Simulation summary

Pb₂ZrTiO₆ (PZT 50/50) (No. 160), P substitutional on O (P_{O}), on the 9b site with 1 Zr + 1 Ti + 1 Pb neighbours at a mean 2.19 Å
functional: r²SCAN with HSE06 band edges
remark: an unsure finite-size correction; the host's gap is unsure; this method missed its lab check
(5+/3+) thermodynamic transition level above the valence band edge: 2.15 eV
(5+/3+) thermodynamic transition level below the conduction band edge: 1.73 eV